| Compound | Symmetry | System | Method | Remark | γ_surf [J m-2] |
|---|---|---|---|---|---|
| Mo₂Ti₂N₃ | I4/mmm | (100) slab, film 4.2 angstroms in thickness | r²SCAN | - | 1.75 |
| AuPtCa₄ | P4/mmm | (101) slab, film 12.1 angstroms in thickness | GGA-PBEsol | - | 0.50 |
| YFe2BSi | I4mm | (100) surface, 5.6 Å film | HSE06 | doubtful: it includes the strain energy of another functional's geometry | 1.88 |
| ordered AlP₀.₅Sb₀.₅ | R3m | (112̄0) slab, film 8.2 angstroms in thickness | BEEF-vdW | doubtful: it includes the strain energy of another functional's geometry | 0.58 |
| ordered Hg₀.₅Zn₀.₅S | Pmc2₁ | (010) slab, film 13.8 angstroms in thickness | Stillinger-Weber (force field) | - | 0.61 |
| ScGeO | P4/nmm | (100) slab, film 5.5 angstroms in thickness | MACE-MPA-0 (machine-learned potential) | - | 0.88 |
| PtCu6 | R-3m | (10-11) surface, 3.5 Å film | optB88-vdW | doubtful: it includes the strain energy of another functional's geometry | 1.57 |
| rocksalt plutonium monotelluride | - | (110) slab, film 4.3 angstroms in thickness | r²SCAN | doubtful: it includes the strain energy of another functional's geometry | 0.56 |